diamond cubic Si (Fd-3m), Al on Si's site next to interstitial Ni, charge 0, spin 1/2, about Cs symmetry, nucleus: Ni with 5 Si at 2.31 to 2.38 Å and 1 Al at 2.36 Å, part of the defect and with the most spin
functional: HSE06
remark: transition-metal guests' couplings missed their lab check; the orbital term is left out, and may be large
axial ⁶¹Ni hyperfine coupling b (A∥ = a + 2b): 47.0 MHz

4H-SiC (P63mc), Ni on Si's site, 4H polytype, charge 0, spin 1, on the hexagonal site of Si, about Cs symmetry, nucleus: Ni with 4 C at 1.95 to 1.97 Å, part of the defect and with the most spin
functional: HSE06
remark: transition-metal guests' couplings missed their lab check; the orbital term is left out, and may be large
axial ⁶¹Ni hyperfine coupling b (A∥ = a + 2b): -18.0 MHz

zincite (zinc monoxide), Ni_Zn, charge +1, spin 3/2, about C3v symmetry, nucleus: Ni with 4 O at 1.86 to 1.87 Å, part of the defect and with the most spin
functional: r2SCAN on HSE06 geometries
remark: transition-metal guests' couplings missed their lab check; the orbital term is left out, and may be large
axial ⁶¹Ni hyperfine coupling b (A∥ = a + 2b): 1.24 MHz

wurtzite gallium mononitride (P63mc, #186), Ni_Ga, charge 0, spin 3/2, about C3v symmetry, nucleus: Ni with 4 N at 1.94 to 1.95 Å, part of the defect and with the most spin
functional: PBEsol on HSE06 geometries
remark: transition-metal guests' couplings missed their lab check; the orbital term is left out, and may be large
axial ⁶¹Ni hyperfine coupling b (A∥ = a + 2b): 0.61 MHz

monoclinic HfO2 (P21/c), interstitial Ni, charge +1, spin 1/2, about Ci symmetry, nucleus: Ni with 4 O at 1.98 to 1.99 Å and 2 Hf at 2.47 to 2.48 Å, part of the defect and with the most spin
functional: DD-PBE0 on HSE06 geometries
remark: transition-metal guests' couplings missed their lab check; the orbital term is left out, and may be large
axial ⁶¹Ni hyperfine coupling b (A∥ = a + 2b): 85.1 MHz